Calculated properties

According to PBEsol, a cubic NpSb(001) slab in Fm-3m, No. 225 (9.2 Å thin film) has a DOS within ~0.2 eV of EF of 4.303 states/eV per atom, a spin polarisation in the vicinity of the Fermi level of 97.16 % and a highest spin moment of any atom of 3.677 Bohr magnetons.
At the SG4 level, a neutral Ta vacancy (V(Ta)) in cubic Ta2BaKO6 in Fm-3m, No. 225 (30-atom supercell, referenced to the pure elements) (remark: doubtful: it includes the strain energy of another functional's geometry) shows a ΔEf of 9.25 eV.
According to PBEsol, an orthorhombic NiCo4(001) slab in Immm, No. 71 (12.2 Å thin film) has a magnetic moment of 1.47 Bohr magnetons per atom.
At the r2SCAN level, a Cr substitutional on Zn (Cr(Zn)) (site 1 of 2) in 4H-ZnS (substitution level 1/16) shows a substitutional energy of 1.07 eV.